When an O vacancy with added 2 H near the interface of SiO2 on Si(001) (model 3) (within non-crystalline SiO2, 0.4 Å from interface no. 1) is calculated with HISS (remark: one site in one model; not checked against measurements), the binding energy (positive if bound) relative to 2 free H atoms (charge +2 before and after) is 6.25 eV, the binding energy (positive if bound) relative to 2 free H atoms (charge 0 before and after) is 5.14 eV, the binding energy (positive if bound) relative to 2 free H atoms (Fermi level at the VBM of Si) is 5.14 eV, the binding energy (positive if bound) relative to 2 free H atoms (Fermi level at mid-gap of Si) is 5.14 eV and the binding energy (positive if bound) relative to 2 free H atoms (Fermi level at the CBM of Si) is 5.14 eV.
We ran r²SCAN+rVV10 on the reaction Si(SiH3)4(g) → Si(SiH3)3* + SiH3* (dissociative adsorption; the two halves go to facing atoms of two dimer rows) at whichever two nearby dimer atoms give the lowest path (bare Si and bare Si) on clean Si(001)-2×1 (2.36 nm² cell) (remark: other bonds change too; the saddle covers only part of the step; the saddle may be that of another motion) and found that its Si-Si distance at the transition state (a bond that the reaction forms, shorter of two) is 4.08 Å, its Si-Si distance at the transition state (a bond that the reaction forms, longer of two) is 4.53 Å, its Si-Si distance at the transition state (a bond that the reaction breaks) is 2.32 Å and its lower bound on the transition state's imaginary frequency is 84 cm-1.
We ran DFT-LDA on Ce-substituted Pbca Hf0.5Zr0.5O2 (antipolar orthorhombic), Ce/(all cations) = 12.5% (epitaxial constraint: polar phase (001), biaxial strain -2%, orientation of lowest energy for this phase, 1 SQS, Hf14Zr14Ce4O64) (remark: not checked against measurements) and found that its shortest edge of the pseudocubic cell is 4.949 Å, its middle edge of the pseudocubic cell is 5.125 Å and its longest edge of the pseudocubic cell is 5.242 Å.
When the Zr_{Al}-F_{O} complex in alpha-aluminum oxide (charge -1, spin 1/2, about C1 symmetry, nucleus: Al with 1 F at 1.73 Å and 5 O at 1.88 to 1.98 Å, 3.1 Å from the atom with the most spin) is calculated with DD-PBE0 on HSE06 geometries, the quadrupole coupling eQVzz/h of ²⁷Al is -7.48 MHz and the net spin on the atom (in its Voronoi cell) is 0.038 electrons.
We ran ωB97M-V//ωB97X-D3(BJ) on the gas-phase reaction between GeH4 and SiHCl yielding the insertion product GeH3SiH2Cl and found that its reaction enthalpy at 298 K is -189.6 kJ/mol, its Gibbs energy of reaction at 100 °C and 1 bar is -138.4 kJ/mol, its Gibbs energy of reaction at 200 °C and 1 bar is -124.6 kJ/mol, its Gibbs energy of reaction at 300 °C and 1 bar is -110.9 kJ/mol and its Gibbs energy of reaction at 400 °C and 1 bar is -97.3 kJ/mol.
When the reaction HCl* → Cl* + H* on Si-terminated Mo3Si(110) precovered with 8.9 C per nm² (1.35 nm² cell) is calculated with harmonic transition-state theory on r²SCAN+rVV10//rev-vdW-DF2 (remark: the same calculation in rev-vdW-DF2 missed its lab check on clean surfaces' barriers; the surface itself rearranges; may include a further rebuilding of the surface), the log10 of the forward rate constant in s⁻¹ (200 °C) is 11.1, the log10 of the forward rate constant in s⁻¹ (300 °C) is 11.3, the log10 of the forward rate constant in s⁻¹ (400 °C) is 11.4 and the log10 of the backward rate constant in s⁻¹ (300 °C, per site at unit coverages) is -3.6.
We ran DFT (PBEsol) on the I adatom on the (0001) surface of ruthenium (Ru) [P63/mmc, No. 194] (I coordinated to 1 edge Ru and 2 terrace Ru in an fcc site at the A step (close-packed, square microfacet) of the unreconstructed stepped (01-19) surface, 10.5 Å mean terrace width, A/B steps alternating, 1 I every 8.1 Å along the step) and found that its height above the unrelaxed step edge is 2.10 Å, its offset from the unrelaxed step edge towards the lower terrace is -1.42 Å and its shortest I-Ru distance is 2.68 Å.
When the gas-phase abstraction reaction of O atoms with Si(CH3)4 to give Si(CH2)(CH3)3 and OH is calculated with transition-state theory with Eckart tunneling on PW6B95-D3(BJ)//ωB97X-D3(BJ), the log10 of the rate constant in cm³ molecule⁻¹ s⁻¹ (100 °C, high-pressure limit) is -11.9, the log10 of the rate constant in cm³ molecule⁻¹ s⁻¹ (200 °C, high-pressure limit) is -11.8, the log10 of the rate constant in cm³ molecule⁻¹ s⁻¹ (300 °C, high-pressure limit) is -11.6 and the log10 of the rate constant in cm³ molecule⁻¹ s⁻¹ (400 °C, high-pressure limit) is -11.5.